Computed values

[GGA-PBEsol] Ba2ScNbO6 (Amm2), -4.5% biaxial strain in the (010) plane: lowest ω_opt(Γ) (< 0 if imaginary) = 80.69 cm-1
[GGA-PBEsol] ZrTi5Ga2O2 (Amm2): lowest ω_opt(Γ) (< 0 if imaginary) = 127.8 cm-1
[PET-OMat-S (machine-learned potential)] Ru4Pt3 (Imm2): lowest ω_opt(Γ) (< 0 if imaginary) = 77.44 cm-1
[BEEF-vdW] GaBPAs (R3m), +2.4% isotropic strain within the (0001) plane: lowest ω_opt(Γ) (< 0 if imaginary) = 99.24 cm-1
[PET-OMat-S (machine-learned potential)] Al5N2P2As (I-4m2): lowest ω_opt(Γ) (< 0 if imaginary) = 88.29 cm-1
[PET-OMAD-S (machine-learned potential)] In4AlN3Sb2 (Cm): lowest ω_opt(Γ) (< 0 if imaginary) = 22.36 cm-1
[GGA-PBEsol] Mg2FeH6 (Fm-3m), +6.75% shear strain between [110] and [001]: lowest ω_opt(Γ) (< 0 if imaginary) = 186.0 cm-1
[MACE-MPA-0 (machine-learned potential)] Zr2MoAg (P4/mmm): lowest ω_opt(Γ) (< 0 if imaginary) = 88.06 cm-1
[PET-OMat-S (machine-learned potential)] Tl2GeTe (I-42d): lowest ω_opt(Γ) (< 0 if imaginary) = 24.80 cm-1
[r2SCAN meta-GGA] RuNiCu3Al5 (P4mm): lowest ω_opt(Γ) (< 0 if imaginary) = 86.63 cm-1
[MACE-MPA-0 (machine-learned potential)] Hf2ZrMoO8 (P-42m): lowest ω_opt(Γ) (< 0 if imaginary) = 32.06 cm-1
[r2SCAN meta-GGA] BaCd2P2 (P-3m1), -3% isotropic strain within the (11-20) plane: lowest ω_opt(Γ) (< 0 if imaginary) = 72.56 cm-1